DFT results

AlIn3N4 (space group Cm, No. 8) / HSE06 (remark: or more) / minimum vertical separation between the two lowest conduction bands near the CBM (HSE06) 3 eV
cubic spinel In2ZnO4 / HSE06 (remark: or more) / minimum vertical separation between the two lowest conduction bands near the CBM (HSE06) 3 eV